w-aluminum nitride, cobalt-on-aluminum substitution (Co_Al), charge -2, spin 1, about C1 symmetry, nucleus: Al with 4 N at 1.81 to 1.94 Å, 3.01 Å from the atom with the most spin / PBEsol on HSE06 geometries (remark: the isotropic part lacks core polarization) / isotropic hyperfine parameter a for ²⁷Al 2.43 MHz / ²⁷Al dipolar hyperfine coupling b (A_∥ = a_iso + 2b) 0.78 MHz
alpha-Al2O3 [R-3c], F on O's site next to N on O's site, charge -1, spin 1/2, about C1 symmetry, nucleus: Al with 5 O at 1.87 to 2.11 Å, with the most spin / DD-PBE0 on HSE06 geometries (remark: this charge is never the stable one; the isotropic part lacks core polarization) / isotropic hyperfine parameter a for ²⁷Al 1679 MHz / ²⁷Al dipolar hyperfine coupling b (A_∥ = a_iso + 2b) 36.3 MHz